DFT results

[r2SCAN+rVV10] CaBi2Sb (P4/mmm): reflectance (450 nm) = 72 %, reflectance (550 nm) = 76 %, reflectance (633 nm) = 80 %, reflectance (650 nm) = 80 %